HSE06 ΔSCF on r²SCAN geometries run on amorphous InGaZnO4 (cooled at 270 K/ps), O atom (of a hydroxyl; neighbours Ga at 1.93 Å (which has 4 O), Ga at 2.05 Å (5 O), In at 2.57 Å (5 O); H at 0.982 Å; 0.98 Å from the defect) at interstitial H (charge +1; as a hydroxyl; nearest metals Ga at 2.3 Å, Ga at 2.5 Å, In at 3.2 Å, Ga at 3.4 Å and In at 3.5 Å) (remark: a learned potential made the glass; includes a lasting rearrangement of the glass; without the cell's charged background, about 0.2 eV higher per unit of positive charge) finished: XPS chemical shift ΔE_b of the O 1s level relative to its mean in the defect-free film = 2.53 eV